Computed values

Calculations on FeCo in Cmm2, #35 (+3% biaxial strain in the (010) plane) with GGA-PBEsol (remark: doubtful) yield an E_strain of 22.32 meV atom⁻¹. With GGA-PBE, we obtain for Bi2PtIn2 in C2/c, #15 (+3.6% biaxial strain in the (001) plane, other dimensions held) an E_strain of 23.22 meV atom⁻¹ and a direction-averaged in-plane stress σip (positive for tension) of 3.576 GPa. Calculations on Sb2STe2 in P3m1 (-3.6% biaxial strain in the (0001) plane) with PET-MAD-S 1.6+D3(BJ) (machine-learned potential) yield an E_strain of 18.59 meV atom⁻¹ and a direction-averaged in-plane stress σip (positive for tension) of -2.829 GPa. Calculations on CrBe2 in P6_3/mmc, #194 (-2.4% biaxial strain in the (10-10) plane) with MACE-MPA-0 (machine-learned potential) yield an E_strain of 11.01 meV atom⁻¹ and a direction-averaged in-plane stress σip (positive for tension) of -8.446 GPa.